Computed values

PET-OMAD-S (machine-learned potential) run on Ge5SSeTe3 [Cm], (001) plane strained biaxially by +2%, remaining dimensions unchanged finished: elastic strain energy = 5.080 meV atom⁻¹, mean in-plane stress σ∥ (positive = tensile) = 1.638 GPa
r2SCAN run on MgCdZnS3 [R3m], -2% uniaxial strain along [11-20] finished: elastic strain energy = 1.795 meV atom⁻¹, σ (uniaxial, tension positive) = -1.290 GPa
PET-OMat-S (machine-learned potential) run on Tl2ZrCl4IBr [Cm], under biaxial strain of +4.5% in the (001) plane finished: elastic strain energy = 4.135 meV atom⁻¹, mean in-plane stress σ∥ (positive = tensile) = 0.415 GPa
PET-OMAD-S (machine-learned potential) run on ZnPbSn2P3Sb [P1], under biaxial strain of -0.5% in the (100) plane finished: elastic strain energy = 0.275 meV atom⁻¹, mean in-plane stress σ∥ (positive = tensile) = -0.230 GPa
SOGGA run on BaSr5SSe3Te2 [Cm], ε_[100] = -2.4%, uniaxial finished: elastic strain energy = 5.044 meV atom⁻¹, σ (uniaxial, tension positive) = -2.142 GPa
rMS-RPBEl run on zinc-blende CdTe [F-43m], +1% uniaxial strain along [111], other dimensions held finished: elastic strain energy = 0.452 meV atom⁻¹, σ (uniaxial, tension positive) = 0.626 GPa
r2SCAN run on thallium palladium mercury chloride Tl2PdHgCl6 [C2/m], [001], [010] shear strain component = +4.5% finished: elastic strain energy = 1.407 meV atom⁻¹, σ_shear = 0.345 GPa
PET-OMat-S (machine-learned potential) run on In2Ga3NAs4 [R3m], (0001) plane strained biaxially by +3%, remaining dimensions unchanged finished: elastic strain energy = 17.64 meV atom⁻¹, mean in-plane stress σ∥ (positive = tensile) = 3.746 GPa
MACE-MPA-0 (machine-learned potential) run on Bi2SiO5 [Cmc21], under biaxial strain of -1.5% in the (100) plane finished: elastic strain energy = 2.939 meV atom⁻¹, mean in-plane stress σ∥ (positive = tensile) = -2.181 GPa
PBEsol run on gamma-TaNO, ε_[001] = -4.5%, uniaxial finished: elastic strain energy = 23.57 meV atom⁻¹, σ (uniaxial, tension positive) = -11.83 GPa
PBEsol run on In2Al2P3As [R3m], ε_[0001] = +2%, uniaxial finished: elastic strain energy = 3.488 meV atom⁻¹, σ (uniaxial, tension positive) = 2.399 GPa
PET-MAD-S 1.6 (machine-learned potential) run on lithium oxide LiO [P42/mnm], under biaxial strain of -1% in the (001) plane finished: elastic strain energy = 0.365 meV atom⁻¹, mean in-plane stress σ∥ (positive = tensile) = -0.604 GPa
PET-OMat-S (machine-learned potential) run on tin lead silicide Sn3PbSi2 [Imm2], under biaxial strain of +3.6% in the (100) plane finished: elastic strain energy = 17.98 meV atom⁻¹, mean in-plane stress σ∥ (positive = tensile) = 2.352 GPa
PBEsol run on BiSb3O8 [C2], under biaxial strain of +3% in the (001) plane finished: elastic strain energy = 15.47 meV atom⁻¹, mean in-plane stress σ∥ (positive = tensile) = 6.129 GPa
MEAM (force field) run on intermetallic MnFe2 [Cmcm], under biaxial strain of -1.2% in the (100) plane finished: elastic strain energy = 1.982 meV atom⁻¹, mean in-plane stress σ∥ (positive = tensile) = -2.162 GPa
PBEsol run on Cu2CdGeTe4 [I-42m], +1.6% uniaxial strain along [001] finished: elastic strain energy = 0.823 meV atom⁻¹, σ (uniaxial, tension positive) = 0.584 GPa
LDA run on BSi2P [I-42d], ε_[100] = +1.2%, uniaxial finished: elastic strain energy = 1.251 meV atom⁻¹, σ (uniaxial, tension positive) = 2.288 GPa
r2SCAN+D3(BJ) run on Sn2PtS3Se3 [P3m1], ε_[0001] = -1.2%, uniaxial finished: elastic strain energy = 0.271 meV atom⁻¹, σ (uniaxial, tension positive) = -0.320 GPa
r2SCAN run on Cd4SeTe3 [Pm], under biaxial strain of -1% in the (001) plane finished: elastic strain energy = 1.320 meV atom⁻¹, mean in-plane stress σ∥ (positive = tensile) = -0.630 GPa
PBEsol run on zinc-blende CdSe [F-43m], uniaxial ε_[110] = +3%, ε⊥ = 0 finished: elastic strain energy = 5.950 meV atom⁻¹, σ (uniaxial, tension positive) = 2.224 GPa
PBEsol run on Al5PSb4 [I-4], +2.4% biaxial strain in the (001) plane, other dimensions held finished: elastic strain energy = 12.13 meV atom⁻¹, mean in-plane stress σ∥ (positive = tensile) = 2.867 GPa
r2SCAN run on SnSiO4 [I-4], under biaxial strain of +3% in the (001) plane finished: elastic strain energy = 1.980 meV atom⁻¹, mean in-plane stress σ∥ (positive = tensile) = 0.813 GPa
rVV10 run on Sn2PtS4Se2 [C2/m], under biaxial strain of -0.5% in the (100) plane finished: elastic strain energy = 0.226 meV atom⁻¹, mean in-plane stress σ∥ (positive = tensile) = -0.312 GPa
PBEsol run on CsPbCO3F [P-6m2], +1% biaxial strain in the (0001) plane finished: elastic strain energy = 0.766 meV atom⁻¹, mean in-plane stress σ∥ (positive = tensile) = 0.937 GPa